DFT results

L12 TiPt3, r2SCAN-relaxed structure by PBEsol + Boltzmann transport with a constant relaxation time (remark: the same calculation in r2SCAN missed its lab check on Hall coefficients for a constant mean free path; the mean Hall coefficient's sign depends on the scattering that is assumed; may not be converged) → ordinary Hall coefficient for ωcτ ≪ 1 at 295 K (RH < 0 for electrons) 13.5 ×10⁻¹⁰ m³/C
the aqueous oxidation of the Ge-H bond of GeH(GeH3)2-H (a cluster model of germanium) by H2O2 with NH3, 3 further explicit waters, etchant at 1 mol/L, its parts already together, one-step oxidation by r2SCAN-D4/SMD//B3LYP-D4 (remark: this method missed its lab check; the change with temperature is unreliable; B3LYP-D4 and ωB97M-V disagree, so the saddle may be misplaced; ωB97M-V's barriers for Ge and SiGe are far above those from measured etch rates) → log10 of the per-bond transition state theory rate in s⁻¹ at 80 °C with 1 M preformed etchant complex -2.2
gaseous AlEtCl⁻, singlet, anion of: chloro(ethyl)aluminium by ωB97X-D3(BJ) → ZPE 1.750 eV
amorphous In-Ga oxide (In:Ga = 1:1), O vacancy (charge +1; the missing O was bonded to 1 In and 2 Ga; nearest metals Ga at 1.7 Å, In at 1.9 Å, Ga at 2.6 Å, Ga at 3.3 Å and In at 3.4 Å) by LAK on r2SCAN geometries (remark: not checked against measurements; a learned potential made the glass; this form is never the stable one in HSE06) → second-moment width √M2 of the full In, Ga and H ESR hyperfine envelope 206.1 mT, overall ESR hyperfine broadening from In, Ga and H nuclei (standard deviation σ, single dominant nucleus excluded) 32.4 mT, spin-density participation ratio normalised to a cell of about 180 atoms 0.045